Calculated properties

CaAl6 in P4/nbm | r²SCAN | average Ca Bader charge: 1.31 e | average Al Bader charge: -0.22 e
Ta2NiZn3 in P6_3/mmc | r²SCAN | first-neighbor distance r(Zn–Zn): 2.45 Å | NN Ni–Zn separation: 2.46 Å | NN Ta–Zn separation: 2.86 Å